Calculated properties

Within r2SCAN, a (100) slab of orthorhombic TaIr (space group Pmma) (6.9 Å film) is found to have a work function of 4.7 eV. A sheet of Ag2CrBr6 (space group R-3) (1 layer) was studied in HSEsol (remark: doubtful: this k-mesh is coarse for a metal), where its work function equals 6.9 eV. A (110) slab of orthorhombic CsKAgSb (space group Ama2) (7.7 Å film) was studied in r2SCAN+D3(BJ), where its work function equals 2.5 eV. A (110) slab of cubic IrCo2Ga (space group F-43m) (8.2 Å film) was studied in HSE06, where its work function equals 4.7 eV. A (110) slab of tetragonal MgSc3Ir2 (space group P4/mmm) (6.6 Å film) was studied in r2SCAN+SOC, where its work function equals 3.7 eV. Within HSE06, a (100) slab of tetragonal YCo2BGe (space group I4mm) (7.4 Å film) is found to have a work function of 3.7 eV. Within HSE06, a (10-10) slab of trigonal AgMnSe2 (space group P-3m1) (6.5 Å film) is found to have a work function of 5.8 eV. Within PBEsol, a thin (0001)-oriented layer of Ni2Sn3 (about 12 Å thick, with Ge for the outermost Sn) is found to have a work function of 4.6 eV. Within r2SCAN, a thin (100)-oriented layer of BaAuSn (about 10 Å thick (on the ordered crystal's own axes), with Sb for the outermost Sn) is found to have a work function of 3.0 eV. Within r2SCAN+SOC, a (10-10) slab of hexagonal Hf3IrAu2Al3 (space group P-62m) (11.6 Å film) is found to have a work function of 3.7 eV. Within vdW-DF3-opt1, a (110) slab of monoclinic Pt5Cu (space group C2/m) (10.7 Å film) is found to have a work function of 5.5 eV. An isolated sheet of monoclinic ScHf3Te8 (space group C2/m) (1 layer) was studied in HSE06+D3(BJ) (remark: doubtful), where its work function equals 5.7 eV. Within r2SCAN+rVV10, a (11-20) slab of hexagonal ZrNiGe (space group P63mc) (4.1 Å film) is found to have a work function of 4.5 eV. A (100) slab of tetragonal MgLaCu2Al (space group I-4m2) (8.3 Å film) was studied in PBEsol, where its work function equals 3.5 eV. Within HISS, a (100) slab of orthorhombic ZrIrP (space group Pnma) (13.0 Å film) is found to have a work function of 4.6 eV. A (110) slab of tetragonal MoPt5Cu4 (space group P4/mmm) (3.9 Å film) was studied in r2SCAN, where its work function equals 5.2 eV. Within LDA, a (010) slab of orthorhombic Ta2WMo2 (space group Fmm2) (9.1 Å film) is found to have a work function of 4.9 eV. Within PBEsol, a (110) slab of cubic HfTiMoNi (space group F-43m) (8.8 Å film) is found to have a work function of 4.4 eV. A (100) slab of tetragonal Fe3Al4 (space group I4/mmm) (5.9 Å film) was studied in r2SCAN (remark: doubtful), where its work function equals 4.1 eV. Within PBEsol, a (110) slab of CsCl-type GdAl (7.6 Å film) is found to have a work function of 3.6 eV. Within optPBE-vdW, an isolated sheet of rhombohedral LuHCl (space group R-3m) (1 layer) (remark: doubtful) is found to have a work function of 3.3 eV. A (100) slab of tetragonal SrScSn (space group P4/nmm) (4.8 Å film) was studied in LDA, where its work function equals 2.8 eV. A (100) slab of tetragonal YPt2Cu2 (space group I4/mmm) (7.5 Å film) was studied in r2SCAN+SOC, where its work function equals 4.0 eV. The (10-10) surface of Y4PdAg2Ga (space group R-3m) (5.8 Å film) was studied in HSE06, where its work function equals 3.2 eV.